- Ag3AsS4 (silver thioarsenate) in Pmn2_1, +2% biaxial strain in the (100) plane, other dimensions held: GGA-PBEsol calculated band gap 0.22 eV
- AgSbH6 in I4/mmm: PET-OMat-S (machine-learned potential) volume 13.1 Å³/atom
- Fe6CN2 in P-31m, at 10 GPa: PBEsol+DMFT calculated band gap 0.00 eV
- VPbO2 in R-3m: mBEEF net magnetic moment 0.46 μB/atom